Simulation summary

With DFT (PBE), we obtain for Cs2Rb2Au7Sn2 (R3m) (remark: doubtful: it includes the strain energy of another functional's geometry) a mixing enthalpy with respect to R-3m Cs4Au7Sn2 and R-3m Rb4Au7Sn2 of 0.570 meV atom⁻¹.